Computed values

Crystal; Symmetry; System; Method; Remark; Result
Ba2CoPO6; Fm-3m; -; r2SCAN; doubtful: the run may have ended in a false, metastable or unconverged electronic or spin state; lowest optical phonon at the zone centre (negative if imaginary) -836.1 cm⁻¹
BaTlO3; No. 221; -; PBEsol; -; bulk modulus 106 GPa
Zr2Si; No. 139; -; LDA; -; density of states within about 0.2 eV of the Fermi level 0.591 states/eV per atom
hexagonal Gd2O2S; -; under biaxial strain of +0.75% in the (11-20) plane; HSE03; -; magnetic moment 2.80 μB/atom
Fe2PdB2; No. 127; -; HISS; -; theoretical band gap 0.00 eV
Cd2Cu2PAs; No. 187; at the lattice parameters of Ca2Cu2PAs; r2SCAN; -; theoretical band gap 0.00 eV
CaMgTl2Al; No. 119; -; MACE-MPA-0 (machine-learned potential); -; volume 26.8 Å³/atom
Ni5Cu2Au2; No. 71; under biaxial strain of +1% in the (001) plane; EAM (force field); -; volume 12.5 Å³/atom
FrKLuAgCl6; No. 216; -; TM; -; formation energy -1.90 eV/atom
zeta′-Au5Sn; -; -; LDA (VWN); -; density of states within about 0.2 eV of the Fermi level 0.287 states/eV per atom
In2Ga2B4AsP7; No. 1; P1 ordering, 26% unlike pairs; PBEsol; -; volume 16.6 Å³/atom
In3Ga2AlP6; Pm; +4.5% shear strain between [010] and [100]; PET-OMat-S (machine-learned potential); -; "energy relative to the unstrained cell 7.473 meV/atom; shear stress 2.279 GPa"
RuCo2Ni; No. 8; under biaxial strain of +3% in the (010) plane; PBEsol; -; "lattice constant a 8.535 Å; lattice constant b 2.468 Å; lattice constant c 4.474 Å; density 9.938 g/cm³; mean distance to the nearest neighbour 2.468 Å; shortest distance from Co to its first shell of neighbours 2.468 Å"
NiAs-type BeSe; -; under an applied pressure of 6 GPa; HLE16; -; electron effective mass 0.40 m_e
sinoite (Si2N2O); -; [100]–[010] shear strain: +2.4%; PBEsol; -; electron effective mass 0.46 m_e
InAlW2O8; No. 164; -; r2SCAN; doubtful: two programs disagree under PBEsol; extinction coefficient at 193 nm 1.234
ZrTiWTe6; No. 162; -; HSE06; doubtful: it includes the strain energy of another functional's geometry; formation energy -0.54 eV/atom
CaPb2Te3; Immm; -1% uniaxial strain along [010]; TASK; -; hole mass (harmonic mean over directions) 0.207 m_e
KLiSn4Cl10; No. 97; -; optB88-vdW; -; theoretical band gap 2.86 eV
Nb5VCoAg; No. 25; -; PET-OMat-S (machine-learned potential); -; bulk modulus 169 GPa
NdCuSn3; No. 107; -; MACE-MPA-0 (machine-learned potential); not the ground state; volume 25.4 Å³/atom
TaPt6Ga; P4/mmm; -; MACE-MPA-0 (machine-learned potential); -; volume 15.6 Å³/atom
Mg5S2SeTe2; No. 12; -; r2SCAN; -; "density 3.994 g/cm³; mean distance to the nearest neighbour 2.659 Å; lattice constant a 13.05 Å; lattice constant b 3.929 Å; lattice constant c 9.689 Å; β of the conventional cell 119.6 °"
NaLiZnS2; I-4m2; -; PET-MAD-S 1.6 (machine-learned potential); -; formation energy -1.22 eV/atom